Computed values

[PBEsol on HSE06 geometries] monoclinic HfO2 (P21/c, no. 14), nearest-neighbor W_{Hf}–C_{O} pair, charge -2, spin 1, on the O site with 4 Hf at a mean 2.20 Å, about C1 symmetry, nucleus: W with 1 C at 2.04 Å and 6 O at 2.07 to 2.23 Å, part of the defect and with the most spin (remark: transition-metal guests' couplings missed their lab check; the orbital term is left out, and may be large; the isotropic part lacks core polarization): axial ¹⁸³W hyperfine coupling b (A∥ = a + 2b) = -7.96 MHz
[DD-PBE0 on HSE06 geometries] monoclinic ZrO2, W_{Zr}, charge 0, spin 1, about C1 symmetry, nucleus: W with 7 O at 2.02 to 2.20 Å, part of the defect and with the most spin (remark: transition-metal guests' couplings missed their lab check; the orbital term is left out, and may be large; the isotropic part lacks core polarization): axial ¹⁸³W hyperfine coupling b (A∥ = a + 2b) = 9.58 MHz
[HSE06] hafnium zirconium oxide HfZrO4 (Pc, no. 7), nearest-neighbor Y_{Zr}–W_{Hf} pair, polar orthorhombic phase, Hf and Zr in alternate (001) planes, charge -1, spin 1, about C1 symmetry, nucleus: W with 7 O at 1.96 to 2.28 Å, part of the defect and with the most spin (remark: transition-metal guests' couplings missed their lab check; the orbital term is left out, and may be large; the isotropic part lacks core polarization; in a test radical the isotropic part was over 25% off the all-electron value): axial ¹⁸³W hyperfine coupling b (A∥ = a + 2b) = 9.71 MHz